Compound & Case & Functional & Mean Ta-Br bond length [Å] & Shortest intermolecular Br-Br contact [Å] \\
\hline
crystalline Ta$_2$Br$_{10}$ & molecular crystal, space group C2/m, Z = 3 in the primitive cell & rev-vdW-DF2 & 2.543 & 3.74 \\